Computed values

When the (110) facet of Au2Ag7Ga2 (C2/m, monoclinic) (4.6 Å film) is calculated with PET-OMAD-S (machine-learned potential), the E_surf is 0.90 J/m².
We ran SOGGA11 on Ti4CoRh (P4/mmm, tetragonal) and found that its atomic volume is 15.5 Å³ per atom.
When a neutral B antisite on the Ge site (BGe) in Sc3Ir3BGe2 (P31m, trigonal) (27-atom cell, from the pure elements) is calculated with DFT (PBEsol), the E_f is 1.13 eV.
When a neutral O vacancy (site 4 of 4) in Ag3As2O8 (P-1) (26-atom cell) is calculated with PBEsol+D3(BJ), the N(E) within ~0.4 eV of E_F is 0.322 states/eV per atom.
We ran DFT (PBEsol) on the (0001) surface of Nb3Se4 (P63/m) (5.1 Å film) and found that its N(E) within ~0.2 eV of E_F is 0.489 states/eV per atom.
When a substitutional Sb impurity at the P site (SbP) (8-fold site) in La2Cu2P3 (P-1, triclinic) (1 in 12) is calculated with r2SCAN meta-GGA, the N(E) within ~0.4 eV of E_F is 0.117 states/eV per atom.
When Cs2HgSnTe4 (I-42m, tetragonal) is calculated with DFT (PBEsol), the atomic volume is 37.9 Å³ per atom.
We ran r2SCAN+rVV10+SOC on ordered Ba1.5Sr1.5Sn0.5Ge1.5Pb (C2, monoclinic) (remark: doubtful: it includes the strain energy of another functional's geometry) and found that its ΔH_mix relative to BaSrSnGe (Amm2) and BaSrPbGe (Amm2) is 0.165 meV/atom.